Relaxed structures from a DFT study of an adlayer of atomic O on Ir(100)

They can include metastable forms and reference structures, such as a clean host or a free molecule. Learned potentials proposed many of the starting structures, and made any amorphous part.

A slab (Ir80O), relaxed in rev-vdW-DF2 with the first 48 atoms held:
81
Lattice="10.9144 0 0 0 10.9144 0 0 0 22.5" pbc="T T F"
Ir 0 0 6
Ir 2.729 0 6
Ir 5.457 0 6
Ir 8.186 0 6
Ir 0 2.729 6
Ir 2.729 2.729 6
Ir 5.457 2.729 6
Ir 8.186 2.729 6
Ir 0 5.457 6
Ir 2.729 5.457 6
Ir 5.457 5.457 6
Ir 8.186 5.457 6
Ir 0 8.186 6
Ir 2.729 8.186 6
Ir 5.457 8.186 6
Ir 8.186 8.186 6
Ir 1.364 1.364 7.929
Ir 4.093 1.364 7.929
Ir 6.822 1.364 7.929
Ir 9.55 1.364 7.929
Ir 1.364 4.093 7.929
Ir 4.093 4.093 7.929
Ir 6.822 4.093 7.929
Ir 9.55 4.093 7.929
Ir 1.364 6.822 7.929
Ir 4.093 6.822 7.929
Ir 6.822 6.822 7.929
Ir 9.55 6.822 7.929
Ir 1.364 9.55 7.929
Ir 4.093 9.55 7.929
Ir 6.822 9.55 7.929
Ir 9.55 9.55 7.929
Ir 0 0 9.859
Ir 2.729 0 9.859
Ir 5.457 0 9.859
Ir 8.186 0 9.859
Ir 0 2.729 9.859
Ir 2.729 2.729 9.859
Ir 5.457 2.729 9.859
Ir 8.186 2.729 9.859
Ir 0 5.457 9.859
Ir 2.729 5.457 9.859
Ir 5.457 5.457 9.859
Ir 8.186 5.457 9.859
Ir 0 8.186 9.859
Ir 2.729 8.186 9.859
Ir 5.457 8.186 9.859
Ir 8.186 8.186 9.859
Ir 1.364 1.364 11.821
Ir 4.105 1.352 11.836
Ir 6.821 1.37 11.832
Ir 9.536 1.351 11.837
Ir 1.364 4.091 11.813
Ir 4.083 4.091 11.801
Ir 6.821 4.094 11.806
Ir 9.559 4.09 11.801
Ir 1.364 6.824 11.813
Ir 4.084 6.824 11.801
Ir 6.821 6.821 11.806
Ir 9.559 6.824 11.8
Ir 6.821 9.544 11.832
Ir 1.364 9.55 11.821
Ir 4.106 9.562 11.836
Ir 9.536 9.563 11.836
Ir 0.001 0 13.637
Ir 2.728 0 13.636
Ir 0 2.736 13.638
Ir 2.729 2.737 13.638
Ir 5.451 2.77 13.633
Ir 8.193 2.77 13.634
Ir 2.733 5.457 13.63
Ir 5.457 5.457 13.629
Ir 8.187 5.457 13.629
Ir 10.911 5.457 13.63
Ir 5.451 8.146 13.633
Ir 8.193 8.145 13.634
Ir 0.001 8.178 13.638
Ir 2.729 8.178 13.638
Ir 5.374 0.001 13.761
Ir 8.27 -0.001 13.762
O 6.821 0 15.021

A slab (Ir80O), relaxed in rev-vdW-DF2 with the first 48 atoms held:
81
Lattice="10.9144 0 0 0 10.9144 0 0 0 22.5" pbc="T T F"
Ir 0 0 6
Ir 2.729 0 6
Ir 5.457 0 6
Ir 8.186 0 6
Ir 0 2.729 6
Ir 2.729 2.729 6
Ir 5.457 2.729 6
Ir 8.186 2.729 6
Ir 0 5.457 6
Ir 2.729 5.457 6
Ir 5.457 5.457 6
Ir 8.186 5.457 6
Ir 0 8.186 6
Ir 2.729 8.186 6
Ir 5.457 8.186 6
Ir 8.186 8.186 6
Ir 1.364 1.364 7.929
Ir 4.093 1.364 7.929
Ir 6.822 1.364 7.929
Ir 9.55 1.364 7.929
Ir 1.364 4.093 7.929
Ir 4.093 4.093 7.929
Ir 6.822 4.093 7.929
Ir 9.55 4.093 7.929
Ir 1.364 6.822 7.929
Ir 4.093 6.822 7.929
Ir 6.822 6.822 7.929
Ir 9.55 6.822 7.929
Ir 1.364 9.55 7.929
Ir 4.093 9.55 7.929
Ir 6.822 9.55 7.929
Ir 9.55 9.55 7.929
Ir 0 0 9.859
Ir 2.729 0 9.859
Ir 5.457 0 9.859
Ir 8.186 0 9.859
Ir 0 2.729 9.859
Ir 2.729 2.729 9.859
Ir 5.457 2.729 9.859
Ir 8.186 2.729 9.859
Ir 0 5.457 9.859
Ir 2.729 5.457 9.859
Ir 5.457 5.457 9.859
Ir 8.186 5.457 9.859
Ir 0 8.186 9.859
Ir 2.729 8.186 9.859
Ir 5.457 8.186 9.859
Ir 8.186 8.186 9.859
Ir 1.363 1.364 11.807
Ir 4.088 1.364 11.833
Ir 6.827 1.364 11.832
Ir 9.551 1.364 11.806
Ir 1.367 4.102 11.801
Ir 4.106 4.08 11.837
Ir 6.809 4.08 11.836
Ir 9.547 4.102 11.801
Ir 1.366 6.822 11.814
Ir 4.093 6.822 11.821
Ir 6.821 6.822 11.821
Ir 9.548 6.822 11.813
Ir 1.367 9.541 11.801
Ir 9.547 9.541 11.801
Ir 4.106 9.563 11.837
Ir 6.809 9.564 11.836
Ir -0.001 -0.001 13.63
Ir -0.001 2.729 13.63
Ir 2.687 2.735 13.633
Ir 8.226 2.735 13.633
Ir -0.001 5.453 13.63
Ir 2.72 5.457 13.639
Ir 5.457 5.458 13.636
Ir 8.194 5.457 13.638
Ir -0.001 8.19 13.63
Ir 2.72 8.186 13.639
Ir 5.457 8.185 13.636
Ir 8.194 8.186 13.638
Ir 2.687 10.908 13.633
Ir 8.226 10.909 13.633
Ir 5.459 2.812 13.762
Ir 5.459 10.831 13.762
O 5.455 1.364 15.021

A slab (Ir80O3), relaxed in rev-vdW-DF2 with the first 48 atoms held:
83
Lattice="10.9144 0 0 0 10.9144 0 0 0 22.5" pbc="T T F"
Ir 0 0 6
Ir 2.729 0 6
Ir 5.457 0 6
Ir 8.186 0 6
Ir 0 2.729 6
Ir 2.729 2.729 6
Ir 5.457 2.729 6
Ir 8.186 2.729 6
Ir 0 5.457 6
Ir 2.729 5.457 6
Ir 5.457 5.457 6
Ir 8.186 5.457 6
Ir 0 8.186 6
Ir 2.729 8.186 6
Ir 5.457 8.186 6
Ir 8.186 8.186 6
Ir 1.364 1.364 7.929
Ir 4.093 1.364 7.929
Ir 6.822 1.364 7.929
Ir 9.55 1.364 7.929
Ir 1.364 4.093 7.929
Ir 4.093 4.093 7.929
Ir 6.822 4.093 7.929
Ir 9.55 4.093 7.929
Ir 1.364 6.822 7.929
Ir 4.093 6.822 7.929
Ir 6.822 6.822 7.929
Ir 9.55 6.822 7.929
Ir 1.364 9.55 7.929
Ir 4.093 9.55 7.929
Ir 6.822 9.55 7.929
Ir 9.55 9.55 7.929
Ir 0 0 9.859
Ir 2.729 0 9.859
Ir 5.457 0 9.859
Ir 8.186 0 9.859
Ir 0 2.729 9.859
Ir 2.729 2.729 9.859
Ir 5.457 2.729 9.859
Ir 8.186 2.729 9.859
Ir 0 5.457 9.859
Ir 2.729 5.457 9.859
Ir 5.457 5.457 9.859
Ir 8.186 5.457 9.859
Ir 0 8.186 9.859
Ir 2.729 8.186 9.859
Ir 5.457 8.186 9.859
Ir 8.186 8.186 9.859
Ir 4.085 1.34 11.835
Ir 9.555 1.338 11.836
Ir 1.363 1.373 11.817
Ir 6.821 1.377 11.813
Ir 1.363 4.096 11.793
Ir 4.084 4.092 11.77
Ir 6.822 4.093 11.792
Ir 9.558 4.092 11.77
Ir 1.364 6.818 11.802
Ir 4.109 6.837 11.803
Ir 6.821 6.811 11.816
Ir 9.534 6.839 11.805
Ir 1.364 9.54 11.826
Ir 6.821 9.548 11.817
Ir 4.104 9.561 11.868
Ir 9.537 9.56 11.868
Ir 2.734 2.771 13.621
Ir 5.448 2.77 13.621
Ir 8.197 2.771 13.621
Ir 10.909 2.771 13.62
Ir 2.73 5.448 13.621
Ir 5.444 5.415 13.617
Ir 8.2 5.416 13.618
Ir 10.913 5.45 13.622
Ir 2.732 8.14 13.626
Ir 10.912 8.142 13.625
Ir 5.375 0.041 13.749
Ir 5.367 8.143 13.748
Ir 8.274 8.14 13.748
Ir 2.796 0.01 13.752
Ir 8.269 0.038 13.751
Ir 10.849 0.01 13.751
O 6.821 0.057 15.006
O 6.82 8.118 14.995
O 1.364 10.908 15.035

A slab (Ir80O3), relaxed in rev-vdW-DF2 with the first 48 atoms held:
83
Lattice="10.9144 0 0 0 10.9144 0 0 0 22.5" pbc="T T F"
Ir 0 0 6
Ir 2.729 0 6
Ir 5.457 0 6
Ir 8.186 0 6
Ir 0 2.729 6
Ir 2.729 2.729 6
Ir 5.457 2.729 6
Ir 8.186 2.729 6
Ir 0 5.457 6
Ir 2.729 5.457 6
Ir 5.457 5.457 6
Ir 8.186 5.457 6
Ir 0 8.186 6
Ir 2.729 8.186 6
Ir 5.457 8.186 6
Ir 8.186 8.186 6
Ir 1.364 1.364 7.929
Ir 4.093 1.364 7.929
Ir 6.822 1.364 7.929
Ir 9.55 1.364 7.929
Ir 1.364 4.093 7.929
Ir 4.093 4.093 7.929
Ir 6.822 4.093 7.929
Ir 9.55 4.093 7.929
Ir 1.364 6.822 7.929
Ir 4.093 6.822 7.929
Ir 6.822 6.822 7.929
Ir 9.55 6.822 7.929
Ir 1.364 9.55 7.929
Ir 4.093 9.55 7.929
Ir 6.822 9.55 7.929
Ir 9.55 9.55 7.929
Ir 0 0 9.859
Ir 2.729 0 9.859
Ir 5.457 0 9.859
Ir 8.186 0 9.859
Ir 0 2.729 9.859
Ir 2.729 2.729 9.859
Ir 5.457 2.729 9.859
Ir 8.186 2.729 9.859
Ir 0 5.457 9.859
Ir 2.729 5.457 9.859
Ir 5.457 5.457 9.859
Ir 8.186 5.457 9.859
Ir 0 8.186 9.859
Ir 2.729 8.186 9.859
Ir 5.457 8.186 9.859
Ir 8.186 8.186 9.859
Ir 4.091 1.347 11.848
Ir 1.35 1.385 11.838
Ir 6.834 1.383 11.837
Ir 1.351 4.083 11.816
Ir 4.092 4.091 11.787
Ir 6.833 4.083 11.815
Ir 9.549 4.097 11.795
Ir 1.374 6.818 11.785
Ir 4.093 6.822 11.781
Ir 6.811 6.819 11.785
Ir 9.55 6.824 11.773
Ir 1.372 9.543 11.808
Ir 6.813 9.543 11.809
Ir 4.092 9.577 11.847
Ir 9.549 9.566 11.832
Ir 9.549 1.333 11.861
Ir 2.736 2.771 13.626
Ir 5.451 2.77 13.625
Ir 0.003 5.496 13.616
Ir 2.733 5.464 13.62
Ir 5.452 5.464 13.62
Ir 8.182 5.496 13.616
Ir 2.734 8.143 13.622
Ir 5.451 8.143 13.621
Ir 8.19 8.142 13.62
Ir 10.911 8.143 13.619
Ir 0.077 2.778 13.748
Ir 8.109 2.778 13.747
Ir 10.848 10.863 13.75
Ir 5.384 -0.001 13.752
Ir 2.803 10.913 13.754
Ir 8.256 10.861 13.751
O 9.549 2.764 15.013
O 1.359 10.894 15.028
O 6.826 10.889 15.025

A slab (Ir80O3), relaxed in rev-vdW-DF2 with the first 48 atoms held:
83
Lattice="10.9144 0 0 0 10.9144 0 0 0 22.5" pbc="T T F"
Ir 0 0 6
Ir 2.729 0 6
Ir 5.457 0 6
Ir 8.186 0 6
Ir 0 2.729 6
Ir 2.729 2.729 6
Ir 5.457 2.729 6
Ir 8.186 2.729 6
Ir 0 5.457 6
Ir 2.729 5.457 6
Ir 5.457 5.457 6
Ir 8.186 5.457 6
Ir 0 8.186 6
Ir 2.729 8.186 6
Ir 5.457 8.186 6
Ir 8.186 8.186 6
Ir 1.364 1.364 7.929
Ir 4.093 1.364 7.929
Ir 6.822 1.364 7.929
Ir 9.55 1.364 7.929
Ir 1.364 4.093 7.929
Ir 4.093 4.093 7.929
Ir 6.822 4.093 7.929
Ir 9.55 4.093 7.929
Ir 1.364 6.822 7.929
Ir 4.093 6.822 7.929
Ir 6.822 6.822 7.929
Ir 9.55 6.822 7.929
Ir 1.364 9.55 7.929
Ir 4.093 9.55 7.929
Ir 6.822 9.55 7.929
Ir 9.55 9.55 7.929
Ir 0 0 9.859
Ir 2.729 0 9.859
Ir 5.457 0 9.859
Ir 8.186 0 9.859
Ir 0 2.729 9.859
Ir 2.729 2.729 9.859
Ir 5.457 2.729 9.859
Ir 8.186 2.729 9.859
Ir 0 5.457 9.859
Ir 2.729 5.457 9.859
Ir 5.457 5.457 9.859
Ir 8.186 5.457 9.859
Ir 0 8.186 9.859
Ir 2.729 8.186 9.859
Ir 5.457 8.186 9.859
Ir 8.186 8.186 9.859
Ir 1.364 1.371 11.81
Ir 4.095 1.35 11.806
Ir 6.822 1.366 11.804
Ir 9.548 1.351 11.805
Ir 1.364 4.086 11.811
Ir 4.094 4.107 11.806
Ir 6.822 4.091 11.803
Ir 9.549 4.107 11.806
Ir 1.364 6.818 11.814
Ir 4.075 6.824 11.84
Ir 6.822 6.822 11.815
Ir 9.567 6.824 11.842
Ir 4.076 9.547 11.841
Ir 6.821 9.55 11.815
Ir 9.568 9.547 11.84
Ir 1.365 9.554 11.814
Ir 5.46 0.01 13.626
Ir 8.183 0.01 13.626
Ir 2.749 2.728 13.615
Ir 5.462 2.729 13.628
Ir 8.181 2.729 13.628
Ir 10.894 2.728 13.615
Ir 5.461 5.447 13.626
Ir 8.181 5.446 13.626
Ir 5.465 8.185 13.632
Ir 8.178 8.186 13.632
Ir 2.821 0.037 13.74
Ir 10.822 0.037 13.739
Ir 2.821 5.42 13.739
Ir 10.824 5.419 13.739
Ir 2.828 8.185 13.746
Ir 10.816 8.186 13.746
O 1.365 0.049 14.991
O 1.365 5.411 14.992
O 1.364 8.185 14.973

A slab (Ir80O3), relaxed in rev-vdW-DF2 with the first 48 atoms held:
83
Lattice="10.9144 0 0 0 10.9144 0 0 0 22.5" pbc="T T F"
Ir 0 0 6
Ir 2.729 0 6
Ir 5.457 0 6
Ir 8.186 0 6
Ir 0 2.729 6
Ir 2.729 2.729 6
Ir 5.457 2.729 6
Ir 8.186 2.729 6
Ir 0 5.457 6
Ir 2.729 5.457 6
Ir 5.457 5.457 6
Ir 8.186 5.457 6
Ir 0 8.186 6
Ir 2.729 8.186 6
Ir 5.457 8.186 6
Ir 8.186 8.186 6
Ir 1.364 1.364 7.929
Ir 4.093 1.364 7.929
Ir 6.822 1.364 7.929
Ir 9.55 1.364 7.929
Ir 1.364 4.093 7.929
Ir 4.093 4.093 7.929
Ir 6.822 4.093 7.929
Ir 9.55 4.093 7.929
Ir 1.364 6.822 7.929
Ir 4.093 6.822 7.929
Ir 6.822 6.822 7.929
Ir 9.55 6.822 7.929
Ir 1.364 9.55 7.929
Ir 4.093 9.55 7.929
Ir 6.822 9.55 7.929
Ir 9.55 9.55 7.929
Ir 0 0 9.859
Ir 2.729 0 9.859
Ir 5.457 0 9.859
Ir 8.186 0 9.859
Ir 0 2.729 9.859
Ir 2.729 2.729 9.859
Ir 5.457 2.729 9.859
Ir 8.186 2.729 9.859
Ir 0 5.457 9.859
Ir 2.729 5.457 9.859
Ir 5.457 5.457 9.859
Ir 8.186 5.457 9.859
Ir 0 8.186 9.859
Ir 2.729 8.186 9.859
Ir 5.457 8.186 9.859
Ir 8.186 8.186 9.859
Ir 1.363 1.353 11.82
Ir 4.097 1.368 11.833
Ir 6.821 1.371 11.823
Ir 9.544 1.367 11.833
Ir 1.363 4.092 11.819
Ir 4.059 4.093 11.834
Ir 6.821 4.096 11.809
Ir 9.582 4.092 11.833
Ir 1.363 6.833 11.811
Ir 4.077 6.806 11.804
Ir 6.821 6.82 11.799
Ir 9.564 6.807 11.802
Ir 1.364 9.549 11.798
Ir 6.821 9.543 11.816
Ir 4.123 9.561 11.799
Ir 9.519 9.562 11.8
Ir 5.455 2.758 13.625
Ir 8.188 2.757 13.625
Ir 5.46 5.467 13.623
Ir 8.184 5.467 13.622
Ir 2.738 8.219 13.622
Ir 5.452 8.154 13.622
Ir 8.191 8.154 13.622
Ir 10.905 8.22 13.621
Ir 2.74 10.874 13.619
Ir 10.904 10.875 13.619
Ir 2.82 2.694 13.747
Ir 10.823 2.697 13.746
Ir 2.816 5.496 13.742
Ir 10.828 5.497 13.741
Ir 5.383 10.908 13.744
Ir 8.26 10.906 13.745
O 1.363 2.678 14.991
O 1.364 5.515 14.993
O 6.821 10.9 15.018

A slab (Ir80O6), relaxed in rev-vdW-DF2 with the first 48 atoms held:
86
Lattice="10.9144 0 0 0 10.9144 0 0 0 22.5" pbc="T T F"
Ir 0 0 6
Ir 2.729 0 6
Ir 5.457 0 6
Ir 8.186 0 6
Ir 0 2.729 6
Ir 2.729 2.729 6
Ir 5.457 2.729 6
Ir 8.186 2.729 6
Ir 0 5.457 6
Ir 2.729 5.457 6
Ir 5.457 5.457 6
Ir 8.186 5.457 6
Ir 0 8.186 6
Ir 2.729 8.186 6
Ir 5.457 8.186 6
Ir 8.186 8.186 6
Ir 1.364 1.364 7.929
Ir 4.093 1.364 7.929
Ir 6.822 1.364 7.929
Ir 9.55 1.364 7.929
Ir 1.364 4.093 7.929
Ir 4.093 4.093 7.929
Ir 6.822 4.093 7.929
Ir 9.55 4.093 7.929
Ir 1.364 6.822 7.929
Ir 4.093 6.822 7.929
Ir 6.822 6.822 7.929
Ir 9.55 6.822 7.929
Ir 1.364 9.55 7.929
Ir 4.093 9.55 7.929
Ir 6.822 9.55 7.929
Ir 9.55 9.55 7.929
Ir 0 0 9.859
Ir 2.729 0 9.859
Ir 5.457 0 9.859
Ir 8.186 0 9.859
Ir 0 2.729 9.859
Ir 2.729 2.729 9.859
Ir 5.457 2.729 9.859
Ir 8.186 2.729 9.859
Ir 0 5.457 9.859
Ir 2.729 5.457 9.859
Ir 5.457 5.457 9.859
Ir 8.186 5.457 9.859
Ir 0 8.186 9.859
Ir 2.729 8.186 9.859
Ir 5.457 8.186 9.859
Ir 8.186 8.186 9.859
Ir 4.093 1.343 11.792
Ir 9.55 1.343 11.792
Ir 1.364 1.375 11.791
Ir 6.822 1.375 11.792
Ir 1.364 4.083 11.793
Ir 4.093 4.114 11.792
Ir 6.822 4.081 11.79
Ir 9.55 4.114 11.792
Ir 1.364 6.816 11.793
Ir 6.821 6.817 11.794
Ir 1.364 9.555 11.793
Ir 6.822 9.555 11.793
Ir 4.093 6.823 11.858
Ir 9.55 6.823 11.859
Ir 4.093 9.548 11.859
Ir 9.55 9.548 11.858
Ir 2.742 2.729 13.6
Ir 5.444 2.729 13.6
Ir 8.199 2.729 13.6
Ir 10.901 2.728 13.6
Ir 2.806 0.045 13.726
Ir 5.379 0.044 13.726
Ir 8.264 0.045 13.725
Ir 10.837 0.045 13.725
Ir 2.807 5.412 13.725
Ir 5.38 5.412 13.726
Ir 8.263 5.412 13.726
Ir 10.836 5.412 13.726
Ir 2.805 8.185 13.73
Ir 5.38 8.186 13.73
Ir 8.263 8.186 13.73
Ir 10.838 8.186 13.73
O 1.365 0.037 14.997
O 6.821 0.04 14.996
O 1.364 5.419 14.996
O 6.822 5.422 14.998
O 1.364 8.182 14.985
O 6.822 8.184 14.985

A slab (Ir80O6), relaxed in rev-vdW-DF2 with the first 48 atoms held:
86
Lattice="10.9144 0 0 0 10.9144 0 0 0 22.5" pbc="T T F"
Ir 0 0 6
Ir 2.729 0 6
Ir 5.457 0 6
Ir 8.186 0 6
Ir 0 2.729 6
Ir 2.729 2.729 6
Ir 5.457 2.729 6
Ir 8.186 2.729 6
Ir 0 5.457 6
Ir 2.729 5.457 6
Ir 5.457 5.457 6
Ir 8.186 5.457 6
Ir 0 8.186 6
Ir 2.729 8.186 6
Ir 5.457 8.186 6
Ir 8.186 8.186 6
Ir 1.364 1.364 7.929
Ir 4.093 1.364 7.929
Ir 6.822 1.364 7.929
Ir 9.55 1.364 7.929
Ir 1.364 4.093 7.929
Ir 4.093 4.093 7.929
Ir 6.822 4.093 7.929
Ir 9.55 4.093 7.929
Ir 1.364 6.822 7.929
Ir 4.093 6.822 7.929
Ir 6.822 6.822 7.929
Ir 9.55 6.822 7.929
Ir 1.364 9.55 7.929
Ir 4.093 9.55 7.929
Ir 6.822 9.55 7.929
Ir 9.55 9.55 7.929
Ir 0 0 9.859
Ir 2.729 0 9.859
Ir 5.457 0 9.859
Ir 8.186 0 9.859
Ir 0 2.729 9.859
Ir 2.729 2.729 9.859
Ir 5.457 2.729 9.859
Ir 8.186 2.729 9.859
Ir 0 5.457 9.859
Ir 2.729 5.457 9.859
Ir 5.457 5.457 9.859
Ir 8.186 5.457 9.859
Ir 0 8.186 9.859
Ir 2.729 8.186 9.859
Ir 5.457 8.186 9.859
Ir 8.186 8.186 9.859
Ir 1.364 1.348 11.8
Ir 4.098 1.375 11.825
Ir 6.822 1.362 11.792
Ir 9.545 1.375 11.825
Ir 1.364 4.093 11.794
Ir 6.821 4.093 11.794
Ir 1.364 6.838 11.8
Ir 4.098 6.811 11.825
Ir 6.821 6.824 11.792
Ir 9.545 6.811 11.825
Ir 9.522 9.55 11.792
Ir 1.364 9.55 11.788
Ir 4.121 9.55 11.792
Ir 6.822 9.55 11.791
Ir 4.08 4.093 11.856
Ir 9.563 4.093 11.856
Ir 2.734 8.221 13.608
Ir 10.909 8.221 13.609
Ir 2.734 10.879 13.609
Ir 10.909 10.879 13.609
Ir 2.798 2.692 13.734
Ir 5.371 2.722 13.722
Ir 8.273 2.721 13.723
Ir 10.846 2.691 13.733
Ir 2.796 5.494 13.733
Ir 5.37 5.464 13.723
Ir 8.274 5.464 13.723
Ir 10.847 5.494 13.732
Ir 5.364 8.191 13.716
Ir 8.279 8.191 13.717
Ir 5.364 10.909 13.716
Ir 8.279 10.909 13.716
O 1.365 2.68 15.006
O 6.822 2.724 14.974
O 1.364 5.505 15.006
O 6.822 5.461 14.973
O 6.821 8.192 14.96
O 6.821 10.907 14.96

A slab (Ir80O6), relaxed in rev-vdW-DF2 with the first 48 atoms held:
86
Lattice="10.9144 0 0 0 10.9144 0 0 0 22.5" pbc="T T F"
Ir 0 0 6
Ir 2.729 0 6
Ir 5.457 0 6
Ir 8.186 0 6
Ir 0 2.729 6
Ir 2.729 2.729 6
Ir 5.457 2.729 6
Ir 8.186 2.729 6
Ir 0 5.457 6
Ir 2.729 5.457 6
Ir 5.457 5.457 6
Ir 8.186 5.457 6
Ir 0 8.186 6
Ir 2.729 8.186 6
Ir 5.457 8.186 6
Ir 8.186 8.186 6
Ir 1.364 1.364 7.929
Ir 4.093 1.364 7.929
Ir 6.822 1.364 7.929
Ir 9.55 1.364 7.929
Ir 1.364 4.093 7.929
Ir 4.093 4.093 7.929
Ir 6.822 4.093 7.929
Ir 9.55 4.093 7.929
Ir 1.364 6.822 7.929
Ir 4.093 6.822 7.929
Ir 6.822 6.822 7.929
Ir 9.55 6.822 7.929
Ir 1.364 9.55 7.929
Ir 4.093 9.55 7.929
Ir 6.822 9.55 7.929
Ir 9.55 9.55 7.929
Ir 0 0 9.859
Ir 2.729 0 9.859
Ir 5.457 0 9.859
Ir 8.186 0 9.859
Ir 0 2.729 9.859
Ir 2.729 2.729 9.859
Ir 5.457 2.729 9.859
Ir 8.186 2.729 9.859
Ir 0 5.457 9.859
Ir 2.729 5.457 9.859
Ir 5.457 5.457 9.859
Ir 8.186 5.457 9.859
Ir 0 8.186 9.859
Ir 2.729 8.186 9.859
Ir 5.457 8.186 9.859
Ir 8.186 8.186 9.859
Ir 1.363 1.373 11.792
Ir 4.071 1.352 11.822
Ir 6.821 1.375 11.802
Ir 9.569 1.351 11.821
Ir 1.364 4.1 11.798
Ir 4.092 4.092 11.79
Ir 6.821 4.086 11.798
Ir 9.549 4.093 11.791
Ir 1.364 6.81 11.803
Ir 4.112 6.834 11.822
Ir 6.821 6.813 11.792
Ir 9.528 6.835 11.822
Ir 1.363 9.544 11.793
Ir 6.82 9.556 11.793
Ir 9.548 9.55 11.857
Ir 4.091 9.55 11.856
Ir 5.439 2.734 13.599
Ir 8.205 2.734 13.601
Ir 2.747 5.451 13.601
Ir 10.896 5.452 13.599
Ir 2.811 0.007 13.729
Ir 5.385 0.035 13.726
Ir 8.261 0.033 13.728
Ir 10.834 0.009 13.726
Ir 2.811 2.762 13.723
Ir 10.832 2.763 13.721
Ir 5.375 5.425 13.721
Ir 8.268 5.422 13.722
Ir 2.804 8.15 13.728
Ir 5.377 8.179 13.726
Ir 8.268 8.176 13.728
Ir 10.841 8.153 13.726
O 1.364 0.006 14.979
O 6.822 0.039 15.001
O 1.364 2.762 14.986
O 6.82 5.423 14.986
O 1.363 8.146 15.001
O 6.822 8.18 14.979

A slab (Ir80O6), relaxed in rev-vdW-DF2 with the first 48 atoms held:
86
Lattice="10.9144 0 0 0 10.9144 0 0 0 22.5" pbc="T T F"
Ir 0 0 6
Ir 2.729 0 6
Ir 5.457 0 6
Ir 8.186 0 6
Ir 0 2.729 6
Ir 2.729 2.729 6
Ir 5.457 2.729 6
Ir 8.186 2.729 6
Ir 0 5.457 6
Ir 2.729 5.457 6
Ir 5.457 5.457 6
Ir 8.186 5.457 6
Ir 0 8.186 6
Ir 2.729 8.186 6
Ir 5.457 8.186 6
Ir 8.186 8.186 6
Ir 1.364 1.364 7.929
Ir 4.093 1.364 7.929
Ir 6.822 1.364 7.929
Ir 9.55 1.364 7.929
Ir 1.364 4.093 7.929
Ir 4.093 4.093 7.929
Ir 6.822 4.093 7.929
Ir 9.55 4.093 7.929
Ir 1.364 6.822 7.929
Ir 4.093 6.822 7.929
Ir 6.822 6.822 7.929
Ir 9.55 6.822 7.929
Ir 1.364 9.55 7.929
Ir 4.093 9.55 7.929
Ir 6.822 9.55 7.929
Ir 9.55 9.55 7.929
Ir 0 0 9.859
Ir 2.729 0 9.859
Ir 5.457 0 9.859
Ir 8.186 0 9.859
Ir 0 2.729 9.859
Ir 2.729 2.729 9.859
Ir 5.457 2.729 9.859
Ir 8.186 2.729 9.859
Ir 0 5.457 9.859
Ir 2.729 5.457 9.859
Ir 5.457 5.457 9.859
Ir 8.186 5.457 9.859
Ir 0 8.186 9.859
Ir 2.729 8.186 9.859
Ir 5.457 8.186 9.859
Ir 8.186 8.186 9.859
Ir 1.363 1.367 11.792
Ir 4.072 1.372 11.822
Ir 6.821 1.354 11.8
Ir 9.568 1.372 11.821
Ir 1.364 4.102 11.8
Ir 4.111 4.083 11.821
Ir 6.82 4.09 11.792
Ir 9.529 4.085 11.822
Ir 1.364 6.812 11.8
Ir 4.111 6.83 11.821
Ir 6.82 6.824 11.791
Ir 9.529 6.83 11.822
Ir 1.363 9.547 11.791
Ir 4.072 9.542 11.822
Ir 9.569 9.54 11.821
Ir 6.821 9.559 11.8
Ir 5.443 0 13.602
Ir 2.744 5.456 13.603
Ir 10.9 5.458 13.602
Ir 8.201 10.913 13.603
Ir 10.83 0.001 13.722
Ir 5.378 2.703 13.722
Ir 8.266 2.7 13.724
Ir 2.809 2.754 13.723
Ir 10.835 2.756 13.722
Ir 5.373 5.458 13.722
Ir 8.271 5.456 13.723
Ir 2.809 8.158 13.724
Ir 5.378 8.213 13.722
Ir 8.266 8.211 13.723
Ir 10.835 8.16 13.721
Ir 2.814 10.913 13.723
O 1.364 0 14.97
O 6.821 2.686 14.991
O 1.364 2.772 14.991
O 6.821 5.457 14.97
O 1.363 8.142 14.991
O 6.822 8.229 14.991
